Within DFT-PBEsol, rhombohedral Pb₄S₂SeTe (R3̄m) is found to have an elastic constant C33 of 76.25 GPa, an elastic constant C44 of 48.20 GPa, a Poisson's ratio (Hill average) of 0.264, a longitudinal speed of sound in a polycrystal of 3.413 km/s, a transverse speed of sound in a polycrystal of 1.932 km/s and an elastic Debye temperature of 210.3 K.
Sc6AlN7 (I4/mmm) was studied in DFT-PBEsol, where its elastic constant C33 equals 423.6 GPa, its elastic constant C44 equals 174.6 GPa and its Poisson's ratio (Hill average) equals 0.192.
hexagonal CoNbRu (P6₃/mmc) was studied in DFT-PBEsol, where its elastic constant C33 equals 465.7 GPa, its elastic constant C44 equals 76.38 GPa, its Poisson's ratio (Hill average) equals 0.321, its longitudinal speed of sound in a polycrystal equals 6.317 km/s, its transverse speed of sound in a polycrystal equals 3.245 km/s and its elastic Debye temperature equals 455.4 K.
Within DFT-r2SCAN, Cs2K2CdAs2 (R-3m) is found to have an elastic constant C33 of 33.11 GPa, an elastic constant C44 of 3.38 GPa, a Poisson's ratio (Hill average) of 0.325, a longitudinal speed of sound in a polycrystal of 2.572 km/s, a transverse speed of sound in a polycrystal of 1.309 km/s and an elastic Debye temperature of 123.9 K.